Zr5GeSb3 [P63/mcm] by PBEsol+SOC -> plasma energy 2.5 eV, root mean square Fermi speed 0.31 ×10⁶ m/s, states of both spins at Fermi level 0.51 per eV per atom, electron phonon coupling lambda 0.37, transport electron phonon coupling 0.37, phonon energy below which half of the transport coupling lies 18 meV
SrSnTa2O7 [I-4m2] by r²SCAN (remark: has imaginary modes) -> electronic permittivity 5.05, refractive index 2.25, birefringence 0.044, reflectance below the gap 0.147, electronic polarisability 22.4 Å³ per formula unit, highest polar longitudinal frequency 771 cm-1
Ag5Sr [P6/mmm] by r²SCAN -> rms displacement along one axis at 298 K (Sr) 0.132 Å, rms displacement along one axis at 298 K (Ag) 0.113 Å
InCoSr2O5 [Cmc21], calculated at 600 K by r2SCAN+U -> median free path (heat carriers) 4.8 nm, median speed (heat carriers) 2.5 km/s, median lifetime (heat carriers) 1.6 ps